First-principles data

| crystal | case | functional | remark | result |
|---|---|---|---|---|
| 4H-SiC | complex of a Mg substitutional on Si and a Be substitutional on Si, 4H polytype, charge 0, spin 1, on the hexagonal site of Si and the hexagonal site of Si, about C1 symmetry, nucleus: Si with 4 C at 1.84 to 1.90 Å, 1.87 Å from the atom with the most spin | DD-PBE0 on HSE06 geometries | may be spin-contaminated | site spin magnetisation (Voronoi-cell integration) 0.007 electrons |
| Zr(CH3NCH2)(N(CH3)2)2Cp adsorbed on Al-terminated D023-ZrAl3(110) | - | optB88-vdW//rev-vdW-DF2 | the same calculation in rev-vdW-DF2 missed its lab check | formation energy relative to Zr(s), CH4(g), NH3(g) and H2(g) 6.75 eV |
| amorphous Ga-Zn mixed oxide with a molar Ga-to-Zn ratio of 1:1 | Ga atom (bonded to 4 O; 3.74 Å from the defect) at an O vacancy holding two H (charge 0; as two H on metals; the missing O was bonded to 1 Ga and 2 Zn; nearest metals Ga at 1.8 Å, Zn at 2.0 Å, Zn at 2.1 Å, Zn at 2.8 Å and Zn at 3.7 Å) | LAK on r²SCAN geometries | such values missed their lab check; a learned potential made the glass | ⁷¹Ga C_Q 13.8 MHz |
| amorphous In-Ga mixed oxide with a molar In-to-Ga ratio of 1:5 | O atom (bonded to 3 Ga; 3.32 Å from the defect) at interstitial H (charge -1; as a hydroxyl; nearest metals Ga at 2.4 Å, Ga at 2.5 Å, Ga at 2.5 Å, Ga at 2.7 Å and Ga at 2.8 Å) | r2SCAN meta-GGA | not checked against measurements; a learned potential made the glass; metals trap two of the electrons, and in HSE06 such forms are almost never as stable as charge +1; without the cell's charged background, about 0.2 eV higher per unit of positive charge; with the core hole its sign may differ | initial-state chemical shift of the O 1s binding energy from its mean in the defect-free film -0.19 eV; initial-state O 1s core-level binding energy shift relative to the same atom in the defect-free structure -0.06 eV |